Q: What does DFT-HSE06 give for NbPd2Al [P4/mmm, No. 123] (at 8 GPa) (remark: without LO-TO splitting)?
A: The maximum zone-center phonon frequency (no LO-TO splitting) is 333 1/cm.

Q: What does WC give for BaCdTe2 [I-4m2, No. 119]?
A: The V/N is 34.6 Å³/atom.

Task: estimate the optB88-vdW result for Pd5SnSe2 [I4/mmm] (+3% biaxial strain in the (001) plane, other dimensions held).
Answer: computed bandgap energy 0.00 eV

Q: What does DFT-r2SCAN give for MgAgZn [I4mm, No. 107] (on the lattice of MgRhZn)?
A: The basal-plane resistivity due to electron-phonon scattering at room temperature is 3.927 μΩ cm, the 300 K lattice-scattering resistivity along c is 5.629 μΩ cm, the electron-phonon mass enhancement parameter λ is 0.220 and the electronic mean free path at room temperature is 24.00 nm.

Task: estimate the DFT-PBEsol result for CdMnTe2 [Pmm2, No. 25] (remark: not the ground state; without LO-TO splitting).
Answer: maximum zone-center phonon frequency (no LO-TO splitting) 193 1/cm

Q: What does DFT-r2SCAN give for Ti3InN [Pm-3m, No. 221] (+4.5% uniaxial strain along [001]) (remark: doubtful)?
A: The E_strained − E_unstrained is -4.245 meV atom⁻¹.

Q: What does DFT-PBEsol give for LaSc2Al3N6 [P3m1, No. 156] (on the lattice of YSc2Al3N6)?
A: The electronic density of states near the Fermi level (within about 0.4 eV) is 0.190 states/eV per atom.

Q: What does PBEsol+SOC give for FeIrNi [I4mm, No. 107]?
A: The net magnetization is 0.90 μB/atom.

Q: What does r2SCAN+D4 give for Na3SeO4H [P-43m, No. 215] (remark: doubtful)?
A: The hole effective mass (harmonic mean over directions) is 2.073 mₑ.

Q: What does r2SCAN+rVV10 give for Mg2BrI3 [Pm, No. 6] (-1.5% uniaxial strain along [010])?
A: The V/N is 32.3 Å³/atom.

Task: estimate the HISS+SOC result for Ga2SiTe [I-42d, No. 122].
Answer: computed bandgap energy 1.46 eV

Q: What does PET-OMat-S (machine-learned potential) give for V2Zn2C [R-3m, No. 166]?
A: The V/N is 12.8 Å³/atom.

Q: What does DFT-PBEsol give for KVOBr3Cl [P1, No. 1]?
A: The softest optical mode frequency at q = 0 (negative if unstable) is 53.98 1/cm.

Task: estimate the rVV10+SOC result for Sn2NiF6 [P-3, No. 147].
Answer: conduction-band effective mass 2.71 mₑ

Task: estimate the DFT-HSE06 result for B4N3As [P3m1, No. 156].
Answer: computed bandgap energy 0.00 eV

Task: estimate the AM05 result for SrPb2Se3 [P-3m1, No. 164].
Answer: heat of formation -1.12 eV atom⁻¹

Task: estimate the r2SCAN+rVV10 result for AlBN2 [Pc, No. 7] (+0.5% uniaxial strain along [001]).
Answer: computed bandgap energy 3.22 eV

Task: estimate the DFT-PBEsol result for NbVO5 [Ama2, No. 40] (+1.2% biaxial strain in the (001) plane).
Answer: static k value 11.9

Task: estimate the PET-OMAD-S (machine-learned potential) result for Nb2GaSb3 [P-4m2, No. 115].
Answer: heat of formation -0.33 eV atom⁻¹

Task: estimate the DFT-PBEsol result for tetragonal SrCuO2.
Answer: softest optical mode frequency at q = 0 (negative if unstable) 147.0 1/cm

Q: What does DFT-r2SCAN give for SrZnGa4 [P6/mmm]?
A: The calculated density is 5.803 g/cm3, the mean NN distance is 2.785 Å, the cell parameter a is 4.504 Å, the lattice parameter c is 7.035 Å and the mean bond length between the Zn site and its 12 nearest neighbours is 2.940 Å.

Task: estimate the DFT (LDA) result for Cs2PtP2 [Cmcm, No. 63].
Answer: conduction-band effective mass 0.57 mₑ

Q: What does DFT-PBEsol give for Ta4Ni3 [P6/mmm, No. 191]?
A: The heat of formation is -0.23 eV atom⁻¹.

Q: What does DFT (LDA) give for HgHI [P1, No. 1] (remark: doubtful: it includes the strain energy of another functional's geometry)?
A: The heat of formation is -0.31 eV atom⁻¹.

Task: estimate the DFT (LDA) result for V2Pt3Pd [Pmm2, No. 25].
Answer: electronic density of states near the Fermi level (within about 0.4 eV) 0.763 states/eV per atom

Task: estimate the DFT-PBEsol result for Sr4Br3Cl5 [Pm, No. 6].
Answer: conduction-band effective mass 0.37 mₑ

Task: estimate the SevenNet-0+D3(BJ) (machine-learned potential) result for Sc2YAl2N5 [R3m, No. 160].
Answer: V/N 10.7 Å³/atom

Q: What does PBEsol+U give for TiSiO4 [I-4] (+1% biaxial strain in the (001) plane)?
A: The computed E_g (direct) is 4.470 eV.

Task: estimate the r2SCAN+rVV10 result for GaAlN2 [R3m] (+1% biaxial strain in the (10-10) plane).
Answer: computed bandgap energy 2.86 eV

Q: What does DFT-PBEsol give for PdAlO2 [P6_3/mmc, No. 194]?
A: The V/N is 10.3 Å³/atom.

Task: estimate the DFT-PBEsol result for Zr2VSe3Te3 [P3m1, No. 156] (remark: doubtful: it includes the strain energy of another functional's geometry).
Answer: heat of formation -0.89 eV atom⁻¹

Task: estimate the DFT-r2SCAN result for IrPt [R-3m, No. 166].
Answer: resistivity ρ at 300 K 8.8 μΩ cm